1. Ag₃In (#187): PET-OMAD-S (machine-learned potential) incompressibility 89 GPa
2. InGa₅PBi₅ (#25): PET-OMat-S (machine-learned potential) incompressibility 37 GPa
3. Zn₂Cd₃HgO₆ (#1): PBEsol incompressibility 114 GPa
4. ScTi₂Al₄ (#139): PET-MAD-S 1.6 (machine-learned potential) incompressibility 91 GPa
5. InScO₂ (#166): HSE06 incompressibility 125 GPa
6. Tl₂SnPbS₃ (#8): PBEsol incompressibility 30 GPa
7. MoNi₂Al (#123): HSE06 incompressibility 217 GPa
8. AuCu₂Zn (#123): PET-OMat-S (machine-learned potential) incompressibility 127 GPa
9. CsKRb₂Mg₄Sb₄ (#107): PET-OMAD-S (machine-learned potential) incompressibility 21 GPa
10. CaTiB₄ (#191): PBEsol incompressibility 181 GPa
11. TiGeAs (#107): HSE06 incompressibility 120 GPa
12. GeBiTe₃ (#162): rVV10 incompressibility 26 GPa